Calculated properties

formula & system & method & remark & harmonic freq. (intensity-weighted avg.) [cm⁻¹] \\
\hline
α-cristobalite SiO2(101) with 4.9 single silanols per nm² & band of the bend of OH bonded to Si (mixed with the Si-O stretch of OH bonded to Si; motion of the slab's own bonds; the higher in wavenumber of 2 such; 2 modes per cell) at the reacting site before the step O-SiMe3* + Sn(NMe2)4 → O-Sn(NMe2)3* + SiMe3(NMe2) (earlier: SiMe3(NMe2) binds at O-H and loses NMe2 as HNMe2), 1.6 nm² cell & r²SCAN+rVV10 & such values missed their lab check in r2SCAN+rVV10 & 975 \\